Calculated properties

compound	space group	case	method	remark	result
V2PdAgS4	P-3m1	(11-20)-oriented surface, 7.8 Å film	r2SCAN meta-GGA	doubtful	E_vac − E_F 4.84 eV
ordered Ta0.5Nb1.5MnRu3	I4mm	-	r2SCAN meta-GGA	-	magnetic moment 0.77 μ_B/atom